First-principles data

Within DFT-r2SCAN, Cl_O in amorphous In-Ga oxide (In:Ga = 1:5) (O site, d(Ga–O) = 1.85, 1.90, 1.91 Å in the defect-free cell) (remark: a learned potential made the glass; not checked against measurements; one site in one model; includes a lasting rearrangement of the glass) is found to have a reaction energy ΔE for V_O (charge 0) + ½Cl$_{2}$ → filled site (charge +1) with E$_{F}$ at the conduction band minimum (negative if favourable) of -1.30 eV and a reaction energy ΔE for V_O (charge +2) + ½Cl$_{2}$ → filled site (charge +1) with E$_{F}$ at the conduction band minimum (negative if favourable) of -1.37 eV.
Within HSE06 (relaxed in HSE06), N_O in amorphous In-Ga oxide (In:Ga = 1:2) (O site, first coordination shell in the undefected structure: 2 Ga (1.94, 1.97 Å) + 1 In (2.19 Å)) (remark: a learned potential made the glass; not checked against measurements, and a related check on crystals missed; one site in one model) is found to have a reaction energy ΔE for V_O (charge +2) + ½N$_{2}$ → filled site (charge -1) with E$_{F}$ at the conduction band minimum (negative if favourable) of 1.31 eV.
F on O's site in amorphous Ga-Zn oxide (Ga:Zn = 1:2) (at an O site originally bonded to Ga at 1.86 Å, Ga at 1.88 Å, Zn at 1.96 Å) was studied in HISS (remark: a learned potential made the glass; not checked against measurements; one site in one model), where its reaction energy ΔE for V_O (charge 0) + ½F$_{2}$ → filled site (charge +1) with E$_{F}$ at the conduction band minimum (negative if favourable) equals -4.26 eV and its reaction energy ΔE for V_O (charge +2) + ½F$_{2}$ → filled site (charge +1) with E$_{F}$ at the conduction band minimum (negative if favourable) equals -6.00 eV.
Within HSE06 (relaxed in HSE06), N_O in amorphous Ga-Zn oxide (Ga:Zn = 5:1) (O site, d(Ga–O) = 1.84, 1.88, 1.90 Å in the defect-free cell) (remark: a learned potential made the glass; not checked against measurements, and a related check on crystals missed; one site in one model) is found to have a reaction energy ΔE for V_O (charge 0) + ½N$_{2}$ → filled site (charge -1) with E$_{F}$ at the conduction band minimum (negative if favourable) of -1.14 eV and a reaction energy ΔE for V_O (charge +2) + ½N$_{2}$ → filled site (charge -1) with E$_{F}$ at the conduction band minimum (negative if favourable) of -2.64 eV.
Within DFT-r2SCAN, the chlorine-on-oxygen substitutional defect in amorphous indium-gallium-zinc oxide (In:Ga:Zn molar ratio of 3:2:1) (O site originally coordinated by two Ga at 1.88 and 1.89 Å and two In at 2.25 and 2.29 Å) (remark: a learned potential made the glass; not checked against measurements; one site in one model; includes a lasting rearrangement of the glass) is found to have a reaction energy ΔE for V_O (charge 0) + ½Cl$_{2}$ → filled site (charge +1) with E$_{F}$ at the conduction band minimum (negative if favourable) of -1.97 eV and a reaction energy ΔE for V_O (charge +2) + ½Cl$_{2}$ → filled site (charge +1) with E$_{F}$ at the conduction band minimum (negative if favourable) of -2.05 eV.
F_O in amorphous Ga-Zn oxide (Ga:Zn = 1:1) (O site, d(Ga–O) = 1.85, 1.86, 1.87 Å in the defect-free cell) was studied in DFT-HSE06 (remark: a learned potential made the glass; not checked against measurements; one site in one model), where its reaction energy ΔE for V_O (charge 0) + ½F$_{2}$ → filled site (charge +1) with E$_{F}$ at the conduction band minimum (negative if favourable) equals -3.59 eV and its reaction energy ΔE for V_O (charge +2) + ½F$_{2}$ → filled site (charge +1) with E$_{F}$ at the conduction band minimum (negative if favourable) equals -5.42 eV.
the fluorine-on-oxygen substitutional defect in amorphous indium-gallium-zinc oxide (In:Ga:Zn molar ratio of 2:1:2) (O site originally coordinated by Ga (1.90 Å) and two In (2.04 and 2.11 Å)) was studied in HISS (remark: a learned potential made the glass; not checked against measurements; one site in one model), where its reaction energy ΔE for V_O (charge 0) + ½F$_{2}$ → filled site (charge +1) with E$_{F}$ at the conduction band minimum (negative if favourable) equals -4.52 eV and its reaction energy ΔE for V_O (charge +2) + ½F$_{2}$ → filled site (charge +1) with E$_{F}$ at the conduction band minimum (negative if favourable) equals -4.72 eV.
Cl_O in amorphous In-Ga oxide (In:Ga = 1:1) (O site originally coordinated by Ga (1.83 Å) and two In (2.09 and 2.10 Å)) was studied in DD-PBE0 (remark: a learned potential made the glass; not checked against measurements; one site in one model; includes a lasting rearrangement of the glass), where its reaction energy ΔE for V_O (charge 0) + ½Cl$_{2}$ → filled site (charge +1) with E$_{F}$ at the conduction band minimum (negative if favourable) equals -2.16 eV and its reaction energy ΔE for V_O (charge +2) + ½Cl$_{2}$ → filled site (charge +1) with E$_{F}$ at the conduction band minimum (negative if favourable) equals -2.32 eV.
Cl on O's site in amorphous Ga-Zn oxide (Ga:Zn = 1:5) (at an O site originally bonded to Zn at 1.82 Å, Zn at 2.05 Å, Zn at 2.12 Å, Zn at 2.18 Å) was studied in HISS (remark: a learned potential made the glass; not checked against measurements; one site in one model; includes a lasting rearrangement of the glass), where its reaction energy ΔE for V_O (charge 0) + ½Cl$_{2}$ → filled site (charge +1) with E$_{F}$ at the conduction band minimum (negative if favourable) equals -2.86 eV and its reaction energy ΔE for V_O (charge +2) + ½Cl$_{2}$ → filled site (charge +1) with E$_{F}$ at the conduction band minimum (negative if favourable) equals -3.88 eV.